Computed values

* reaction Si2H6* + Br* → SiH3SiH2* + HBr* on Si-terminated C54-TiSi2(111) precovered with 8.8 Br per nm², simulation cell of 1.36 nm² in the surface plane: r²SCAN+rVV10//rev-vdW-DF2 (remark: the same calculation in rev-vdW-DF2 missed its lab check on clean surfaces' barriers; the surface itself rearranges; an adsorbed state may be short-lived; the layer rearranges into a higher form than its reference, and a lower one may exist; the layer has a lower arrangement that the search missed; the barrier may be too high, as the path starts above the reactants' lowest state; the layer rearranges into a lower form than its reference; the search may have missed a lower arrangement of the layer; may include a further rebuilding of the surface; the layer is metastable) reverse E$_{a}$ relative to isolated adsorbed products 0.76 eV